1. a-Al<sub>2</sub>O<sub>3</sub> with an OH site density of 7.2 sites/nm², reaction O-H* + Ru(C6H6)(chd) → O-Ru(chd)(C6H6·H)* (Ru(C6H6)(chd) = (benzene)(1,3-cyclohexadiene)ruthenium), 1.11 nm² cell, gas at 10 Pa: transition-state theory on rev-vdW-DF2//r2SCAN+rVV10 (remark: this method missed its lab check on sticking probabilities; a lower path may exist; includes a surface proton's move; one patch of a glass that a learned potential made; the slab has a lower form; with estimated vibrations) log10 of the forward rate constant from the adsorbed state (s⁻¹) at 250 °C -7.4
2. a-Si<sub>3</sub>N<sub>4</sub> slab terminated by NH<sub>2</sub> (4.3 nm⁻²) and NH (4.3 nm⁻²), reaction [C5H7O2]* + MoO2Br2 → Br* + [C5H7O2]MoO2Br at a full inhibitor layer of acetylacetone (enol) (bound by Hacac + NH2* → C5H7O2* + NH3; 3.4 per nm²), 1.16 nm² cell, gas at 10 Pa: transition-state theory on optB88-vdW//r2SCAN+rVV10 (remark: not checked against measurements; a higher saddle may lie on the way; its edge-sharing tetrahedra may be unusually reactive; one patch of a glass that a learned potential made; the slab has a lower form; with estimated vibrations) log10 of the forward rate constant from the adsorbed state (s⁻¹) at 400 °C -12.2
3. W(110) (clean surface), reaction MoF6 → MoF5* + F* at a full inhibitor layer of 3-hexyne (bound by hexyne → C6H9* + ½ H2; 3.4 per nm²), less one molecule per cell,, 1.48 nm² cell, gas at 10 Pa: transition-state theory on rev-vdW-DF2//r2SCAN+rVV10 (remark: not checked against measurements; an unconfirmed saddle; with estimated vibrations) log10 of the forward rate constant from the adsorbed state (s⁻¹) at 400 °C 11.8
4. amorphous HfO2 with 6.7 OH per nm², reaction O-H* + HfCl4 → O-HfCl3* + HCl at a full inhibitor layer of benzenethiol (bound by PhSH + OH* → C6H5S* + H2O; 4.2 per nm²), 1.19 nm² cell, gas at 10 Pa: transition-state theory on optB88-vdW//r2SCAN+rVV10 (remark: not checked against measurements; from a constrained structure, not a true saddle; one patch of a glass that a learned potential made; other bonds change too; with estimated vibrations) log10 of the forward rate constant from the adsorbed state (s⁻¹) at 250 °C -3.8
5. a-SiO<sub>2</sub> with an OH site density of 4.1 sites/nm², reaction O-H* + RuO4 → O-RuO3(OH)* at a full inhibitor layer of methanesulfonic acid (bound by MeSO3H + OH* → CH3SO3* + H2O; 3.4 per nm²), less one molecule per cell,, 1.45 nm² cell, gas at 10 Pa: transition-state theory on optB88-vdW//r2SCAN+rVV10 (remark: not checked against measurements; one patch of a glass that a learned potential made; the slab has a lower form; with estimated vibrations) log10 of the forward rate constant from the adsorbed state (s⁻¹) at 250 °C -1.1
6. bare TiN(100), reaction [C5H7O2]* + MoF6 → F* + [C5H7O2]MoF5* at a full inhibitor layer of acetylacetone (enol) (bound by Hacac → C5H7O2* + ½ H2; 3.4 per nm²), 1.78 nm² cell, gas at 10 Pa: transition-state theory on rev-vdW-DF2//r2SCAN+rVV10 (remark: not checked against measurements; each molecule is taken to wait as the bound ion; from a constrained structure, not a true saddle; its electronic state is in doubt; the adsorbed precursor is ionized, so this holds only at about one per cell; with estimated vibrations) log10 of the forward rate constant from the adsorbed state (s⁻¹) at 400 °C -12.4
7. wz-CoO(0001) with 5.7 bridging OH nm⁻², as a model of the native oxide on cobalt, reaction Ru(tmm)(CO)3 → Ru(tmm)(CO)2* + CO (Ru(tmm)(CO)3 = tricarbonyl(trimethylenemethane)ruthenium) at a full inhibitor layer of acetylacetone (enol) (bound by Hacac + OH* → C5H7O2* + H2O; 2.8 per nm²), 1.40 nm² cell, gas at 10 Pa: transition-state theory on rev-vdW-DF2//r2SCAN+rVV10 (remark: not checked against measurements; a higher saddle may lie on the way; this method nearly closes the oxide's gap; with estimated vibrations) log10 of the forward rate constant from the adsorbed state (s⁻¹) at 250 °C -13.2
8. bare Mo(110), reaction MoCl5 → MoCl4* + Cl* at a full inhibitor layer of HCOOH (bound by HCOOH → CHO2* + ½ H2; 7.2 per nm²), 1.54 nm² cell, gas at 10 Pa: transition-state theory on rev-vdW-DF2//r2SCAN+rVV10 (remark: not checked against measurements; each molecule is taken to wait as the bound ion; the adsorbed precursor is ionized, so this holds only at about one per cell; the inhibitors move aside, over an unknown barrier; with estimated vibrations) log10 of the forward rate constant from the adsorbed state (s⁻¹) at 400 °C -5.0
9. bare Ru(0001), reaction TiCl4 → TiCl3* + Cl* at a full inhibitor layer of bis(dimethylamino)dimethylsilane (bound by SiMe2(NMe2)2 → SiC6H17N2* + ½ H2; 1.9 per nm²), 1.57 nm² cell, gas at 10 Pa: transition-state theory on rev-vdW-DF2//r2SCAN+rVV10 (remark: not checked against measurements; from a constrained structure, not a true saddle; the adsorbed precursor is ionized, so this holds only at about one per cell; the inhibitors move aside, over an unknown barrier; the rate leaves out the wait in a deeper state, so may be far too fast; the top may be a constrained point on the way into the layer; with estimated vibrations) log10 of the forward rate constant from the adsorbed state (s⁻¹) at 250 °C 9.0
10. Cu(111) (clean surface), reaction [C5H4N]* + Hf(OtBu)4 → OtBu* + [C5H4N]Hf(OtBu)3* (Hf(OtBu)4 = tetrakis(tert-butoxo)hafnium) at a full inhibitor layer of pyridine (bound by pyridine → C5H4N* + ½ H2; 4.7 per nm²), 1.48 nm² cell, gas at 10 Pa: transition-state theory on optB88-vdW//r2SCAN+rVV10 (remark: not checked against measurements; a surface atom is drawn up, over an unknown barrier; from a constrained structure, not a true saddle; with estimated vibrations) log10 of the forward rate constant from the adsorbed state (s⁻¹) at 250 °C -29.8